{"formula": "Ga3In2O7", "sg": "#194", "xc": "DFT-r2SCAN", "incompressibility [GPa]": 117}
{"formula": "Sc3BN", "sg": "R-3m", "xc": "DFT-r2SCAN", "incompressibility [GPa]": 109}
{"formula": "Cs2Mo3O12Ti", "sg": "#1", "xc": "DFT-r2SCAN", "incompressibility [GPa]": 13}
{"formula": "Al2AsNZr5", "sg": "#15", "xc": "DFT-r2SCAN", "incompressibility [GPa]": 134}
{"formula": "Ga19P4Sb15", "sg": "#146", "xc": "DFT-r2SCAN", "incompressibility [GPa]": 59}
{"formula": "AgCuMgGeTe4", "sg": "I-4", "xc": "DFT-r2SCAN", "incompressibility [GPa]": 46}
{"formula": "BeHgTe2", "sg": "#122", "xc": "r2SCAN+rVV10", "incompressibility [GPa]": 52}
{"formula": "Cu2La2O5", "sg": "#62", "xc": "r2SCAN+U", "incompressibility [GPa]": 134}
{"formula": "AuCl", "sg": "#138", "xc": "DFT-r2SCAN", "incompressibility [GPa]": 12}
{"formula": "Ba3Bi6CaMg5", "sg": "#8", "xc": "DFT-r2SCAN", "incompressibility [GPa]": 33}
{"formula": "Bi2MnTe4", "sg": "R-3m", "xc": "r2SCAN+rVV10", "incompressibility [GPa]": 33}
{"formula": "AgGaSTe", "sg": "#33", "xc": "DFT-r2SCAN", "incompressibility [GPa]": 54}
{"formula": "GeMg6O8", "sg": "#225", "xc": "DFT-r2SCAN", "incompressibility [GPa]": 151}
{"formula": "BaGe2Te3Ti2", "sg": "#63", "xc": "DFT-r2SCAN", "incompressibility [GPa]": 37}
{"formula": "FeNi3", "sg": "P63/mmc", "xc": "DFT-r2SCAN", "incompressibility [GPa]": 212}
{"formula": "O6Se2Zr", "sg": "#205", "xc": "r2SCAN+rVV10", "incompressibility [GPa]": 29}